Compound; Symmetry; Theory; Remark; Lowest plasmon energy for the most conductive or the average polarisation [eV]
LaMg12; No. 139; r2SCAN, for the best-conducting or the mean polarisation; -; 10.86
Sc6Fe2In; No. 71; r2SCAN, for the best-conducting or the mean polarisation; above a zero of ε1 at 0.72 eV that is too damped to count; 13.21